Q: What does WC give for ordered VCoSi<sub>0.5</sub>Ge<sub>0.5</sub> (space group P-4m2) (remark: doubtful: it includes the strain energy of another functional's geometry)?
A: The energy of mixing from VCoGe and VCoSi in the F-43m structure is 0.559 meV/atom.

Task: estimate the B3PW91 result for V4Co4SiGe3 (space group P-43m) (remark: doubtful: it includes the strain energy of another functional's geometry).
Answer: energy of mixing from VCoGe and VCoSi in the F-43m structure 0.899 meV/atom